First-principles data

Formula & Space group & System & Functional & Remark & Result \\
\hline
tetragonal Ti$_4$Mo & No. 87 & (110)-oriented surface, 10.1 Å film & DFT (r2SCAN) & - & electronic density of states near the Fermi level (within about 0.2 eV) 1.371 states/eV per atom \\
inverse Heusler Fe2CoSi & F-43m & (110) surface, 5.9 Å film & BEEF-vdW & - & electronic density of states near the Fermi level (within about 0.2 eV) 0.797 states/eV per atom; spin polarization near the Fermi level -28.48 %; largest single-site spin moment (m$_{max}$) 2.692 Bohr magnetons \\
Ti3CN2 & Cmcm & (110) surface, 8.0 Å film & DFT-PBEsol & - & electronic density of states near the Fermi level (within about 0.2 eV) 0.292 states/eV per atom \\
tetragonal BaSr$_2$Zn & No. 123 & - & DFT (r2SCAN) & - & electronic density of states near the Fermi level (within about 0.2 eV) 1.100 states/eV per atom; Fermi velocity averaged over the Fermi surface 3.247 10⁵ m/s \\
monoclinic Nb$_2$W$_3$Mo$_6$ & No. 12 & (110)-oriented surface, 8.8 Å film & DFT (r2SCAN) & - & electronic density of states near the Fermi level (within about 0.2 eV) 0.776 states/eV per atom \\
BaCa2Au2 & Cmc21 & (010) surface, 14.6 Å film & r²SCAN+SOC & doubtful & electronic density of states near the Fermi level (within about 0.2 eV) 0.718 states/eV per atom \\
BaY2Ag3 & P4/mmm & (110) surface, 7.9 Å film & hybrid DFT (HSE06) & - & electronic density of states near the Fermi level (within about 0.2 eV) 0.881 states/eV per atom \\
BaPd4Ge4 & I4/m & (101) surface, 8.3 Å film & DFT (r2SCAN) & - & electronic density of states near the Fermi level (within about 0.2 eV) 0.378 states/eV per atom \\